Calculated properties

[r2SCAN+rVV10] In₄Ge₄O₁₃F [F-43m, #216]: volume = 10.7 Å³ per atom
[HSE06] silver tantalum sulfide (Ag₃TaS₄) [Pmn2₁, #31]: calculated least direct gap = 2.56 eV
[optB86b-vdW] zinc monoselenide (ZnSe) [P4/nmm, #129]: net magnetic moment = 0.00 μB per atom
[r2SCAN+rVV10, without spin-orbit coupling, averaged at 300 K, over all directions] CaGa2Si2As2 [R-3m]: mean hole mass = 0.16 mₑ
[r2SCAN+U] Nd2Mn2O7 [Cmc21]: volume = 11.6 Å³ per atom
[r2SCAN+rVV10] cadmium zinc beryllium telluride (Cd₂ZnBe₇Te₁₀) [P-4m2, #115]: bulk modulus = 56 GPa
[r2SCAN] dysprosium cadmium titanium oxide (Dy₆CdTiO₁₂) [Cm, #8], (021) facet: surface energy = 1.21 J/m²
[r2SCAN] sodium zinc antimonide (NaZnSb) [P4/nmm, #129], (001) facet: work function = 2.79 eV
[r2SCAN] titanium tantalum boride (TiTa₅B₁₂) [P6/mmm, #191]: formation energy = -0.77 eV per atom
[HSE06] Li5Au3Ti4O12 [C2/m]: calculated least direct gap = 1.94 eV, density = 6.65 g/cm³
[r2SCAN+rVV10] sodium magnesium silver antimonide (NaMg₄Ag₃Sb₄) [P-43m, #215], (110) facet: surface energy = 0.65 J/m²
[HSE06, with r2SCAN's spin-orbit correction] indium aluminum bismuth antimonide (In₂Al₃BiSb₄) [R3m, #160], wavelength: 980, thickness: 1000, diameter: 20, bias: 1, gap: HSE06, bands: hse06, electron mobility: 3200, hole mobility: 50 (remark: with an input set by hand): calculated band gap in the photodiode = 0.71 eV
[r2SCAN] Mg₂Al₂B₆O [R-3m, #166]: volume = 8.8 Å³ per atom
[r2SCAN] Sr₂AlGeO₆ [Fm-3m, #225]: shear modulus = 109 GPa, Young's modulus = 272 GPa
[HSE06] Be₂GeS₄ [I-42m, #121]: calculated least direct gap = 3.84 eV, calculated band gap with spin-orbit coupling = 3.10 eV
[r2SCAN] Cs₂NaP₃O₆S₃(110) [P2₁3, #198]: surface energy = 0.13 J/m²